1. Al2BeTeSe3 [P1, #1]: DFT (r2SCAN) (remark: doubtful) directional harmonic mean hole mass ⟨1/m_h*⟩⁻¹ 0.802 m_0
2. ordered CdS0.2Se0.6Te0.2 [I4mm, #107]: DFT (r2SCAN) theoretical bandgap energy 0.00 eV
3. Co4W2NbZrTa4 [Amm2, #38], (001) plane strained biaxially by +1.5%: hybrid DFT (HSE06) average volume per atom 15.3 Å³ per atom
4. AlInO3 [R3c, #161]: DFT (r2SCAN) formation energy -2.56 eV per atom
5. A15 SnMo3 [Pm-3n, #223], -3% biaxial strain parallel to (001), zero out-of-plane strain: DFT-PBEsol lowest ω_opt(Γ) (< 0 if imaginary) 113.4 1/cm
6. Al3PSb2 [P3m1]: PBEsol+SOC (remark: doubtful: the gap is so narrow that the bands may be crossed or inverted) theoretical smallest direct gap 0.094 eV
7. Ga5In2Sb7 [R3m, #160]: DFT-PBEsol lowest ω_opt(Γ) (< 0 if imaginary) 22.82 1/cm
8. Zn2MgO3 [P3m1, #156], +4.5% biaxial strain parallel to (0001), zero out-of-plane strain: DFT-PBEsol (remark: without LO-TO splitting) highest Γ-point phonon frequency 532 1/cm